Calculated properties

tetragonal Y2Ge2O7 / r²SCAN (remark: signs depend on the cell's orientation) / piezoelectric coefficient d14 1.9 pC/N
Ca2Bi (I4/mmm), hole carriers / r2SCAN with spin–orbit coupling (remark: The undoped crystal's own electrons and holes change the coefficient by 10 μV/K or more up to 10¹⁹ per cm³ at 300 K, up to 10²⁰ at 600 K and up to 10²¹ at 900 K, and the second set's often at heavier doping and lower temperature too. Those values, of which some even have their sign reversed, hang on the gap, and on giving electrons and holes the same relaxation time. r2SCAN usually makes a gap too narrow. HSE06 gives these bands a gap of 0.44 eV) / thermoelectric power at 600 K and a carrier density of 1e+18 cm⁻³ -92 μV K⁻¹ / thermoelectric power at 600 K and a carrier density of 1e+19 cm⁻³ -80 μV K⁻¹ / thermoelectric power at 600 K and a carrier density of 1e+20 cm⁻³ 47 μV K⁻¹ / thermoelectric power at 600 K and a carrier density of 1e+21 cm⁻³ 123 μV K⁻¹